Computed values

When Ti2CdPb (space group Pmmm, no. 47) is calculated with DFT-PBE, the B0 is 89 GPa. We ran DFT-PBEsol on La3YN (space group Pm-3m, no. 221) and found that its B0 is 56 GPa. We ran PET-OMat-S (machine-learned potential) on NbNiSi4 (space group R-3m, no. 166) and found that its B0 is 139 GPa. We ran PET-OMAD-S (machine-learned potential) on B3N2P (space group Imm2) and found that its B0 is 265 GPa. We ran DFT-PBE on simple cubic arsenic (remark: doubtful: the k-mesh, or the interpolation on it, may be too coarse) and found that its B0 is 79 GPa. Experimentally, As (R-3m) has a bulk modulus of 59 GPa. When SnSi7 (space group P-43m, no. 215) is calculated with DFT (r2SCAN), the B0 is 87 GPa. We ran PET-OMat-S (machine-learned potential) on Co2OTe (space group P3m1, no. 156) (remark: doubtful: it relaxed to a cell whose proportions differ from the given one's by over 8%) and found that its B0 is 65 GPa. We ran PET-OMat-S (machine-learned potential) on TaVN2 (space group P3m1, no. 156) and found that its B0 is 222 GPa. When Ga2Al2P3As (space group R3m, no. 160) is calculated with DFT-PBE, the B0 is 76 GPa. We ran DFT-PBE on CsBaI3 (space group Pm-3m, no. 221) (fixed CsPbI3 cell) and found that its B0 is 23 GPa. We ran r²SCAN+D3(BJ) on InGaAlAs3 (space group P3m1, no. 156) and found that its B0 is 70 GPa. When Al2AsSb (space group R3m, no. 160) is calculated with PET-OMat-S (machine-learned potential), the B0 is 57 GPa.